DFT results

Calculations on Ag3Te in P63/mmc with PET-MAD-S 1.6 (machine-learned potential) yield a volume of 21 Å³/atom.
With MEAM (force field), we obtain for Pt$_2$Cu in Pnma a volume of 14 Å³/atom.
Calculations on NiSn3 in P63/m with DFT (r2SCAN) yield a volume of 22 Å³/atom.
Calculations on Hf$_2$TaTe$_6$ in C2/m with r2SCAN+D3(BJ) yield a volume of 30 Å³/atom.
With PBE0, we obtain for LaYO3 in P-6m2 a volume of 20 Å³/atom.
Calculations on LuPdAl in P-62m with r2SCAN+rVV10 yield a volume of 19 Å³/atom.
Calculations on BaSr5Au4Zn4As8 in C2/m with PET-MAD-S 1.6+D3(BJ) (machine-learned potential) yield a volume of 24 Å³/atom.
With DFT-PBEsol, we obtain for WGeSi in Fmm2 a volume of 14 Å³/atom.